With HSE06 on r2SCAN geometries, we obtain for a Zn atom (with a share of the trapped electrons; neighbours O at 2.00, 2.00 and 2.09 Å; nearest metal Zn at 2.43 Å; 2.25 Å from the defect) at interstitial H (charge -1; as a hydroxyl; nearest metals Zn at 2.2 Å, Zn at 2.4 Å, Zn at 2.4 Å, Zn at 2.4 Å and Zn at 2.8 Å) in amorphous oxide of Ga and Zn in the atomic ratio 1:5 (remark: such values missed their lab check; a learned potential made the glass; it may ionize in a larger cell; metals trap two of the electrons, and in HSE06 such forms are almost never as stable as charge +1; includes a lasting rearrangement of the glass) a quadrupole coupling C_Q of ⁶⁷Zn of 16.9 MHz and a field-gradient asymmetry η of 0.50.
Calculations on a Zn atom (bonded to 4 O; 3.92 Å from the defect) at interstitial H (charge -1; as H on metal; nearest metals In at 1.8 Å, Zn at 2.7 Å, In at 2.8 Å, Zn at 2.9 Å and Zn at 2.9 Å) in amorphous In-Zn oxide (In:Zn = 1:5) with r2SCAN (remark: such values missed their lab check; a learned potential made the glass; usually not the lowest form at this charge; includes a lasting rearrangement of the glass) yield a quadrupole coupling C_Q of ⁶⁷Zn of -20.0 MHz and a field-gradient asymmetry η of 0.60.
With r2SCAN, we obtain for a Zn atom (bonded to 4 O at 1.90 to 2.00 Å) in amorphous oxide of Ga and Zn in the atomic ratio 1:2 (undefected host, quenched structure no. 3) (remark: such values missed their lab check; a learned potential made the glass) a quadrupole coupling C_Q of ⁶⁷Zn of 18.5 MHz and a field-gradient asymmetry η of 0.69.
Calculations on a Zn atom (bonded to 4 O; 3.88 Å from the defect) at an O vacancy (charge 0; the missing O was bonded to 2 In and 2 Zn; nearest metals Zn at 2.1 Å, Zn at 2.2 Å, In at 2.3 Å, In at 2.6 Å and Zn at 3.3 Å) in amorphous In-Zn oxide (In:Zn = 1:2) with HSE06 on r2SCAN geometries (remark: such values missed their lab check; a learned potential made the glass; the sign means little, as η is near 1) yield a quadrupole coupling C_Q of ⁶⁷Zn of -8.7 MHz.
Calculations on a Zn atom (bonded to 5 O; 2.50 Å from the defect) at interstitial H (charge -1; as a hydroxyl; nearest metals Zn at 2.3 Å, Zn at 2.5 Å, Zn at 2.7 Å, In at 2.7 Å and In at 2.7 Å) in amorphous oxide of In and Zn in the atomic ratio 1:3 with r2SCAN (remark: such values missed their lab check; a learned potential made the glass; it may ionize in a larger cell; metals trap two of the electrons, and in HSE06 such forms are almost never as stable as charge +1) yield a quadrupole coupling C_Q of ⁶⁷Zn of -29.2 MHz and a field-gradient asymmetry η of 0.44.